First-principles data

Nb self-diffusion along the Σ5 (310)[001] symmetric tilt grain boundary in bcc Nb was studied in DFT-r2SCAN (remark: this method missed its lab check), where its energy of formation of a Nb vacancy equals 1.52 eV and its Nb self-interstitial atom formation energy equals 0.13 eV.